DFT results

bare Ru(0001), gain peak (mostly the rock of CH3 bonded to N) in the infrared difference spectrum (after less before, reacting groups only, field normal to the surface, 20 cm-1 line width) of the step Ta(NMe2)5 → Ta(NMe2)4* + NMe2*, 1.0 nm² cell; r2SCAN+rVV10 (remark: such values missed their lab check in r2SCAN+rVV10; the product may have lower forms); vibrational frequency in the harmonic approximation 1256 cm⁻¹
hydroxyl-terminated monoclinic HfO2(-111) with 2.3 terminal and 2.3 bridged OH per nm², band of the O-H stretch of hydrogen-bonded OH bonded to two Hf (the lower in wavenumber of 2 such; one mode per cell) at the reacting site before the step O-H* + O-MoO2Cl* → (O)2MoO2* + HCl (earlier: MoO2Cl2 binds at O-H and loses Cl as HCl), 1.3 nm² cell; PBEsol (remark: such values missed their lab check in r2SCAN+rVV10; other bonds also changed, which the equation doesn't show); vibrational frequency in the harmonic approximation 2799 cm⁻¹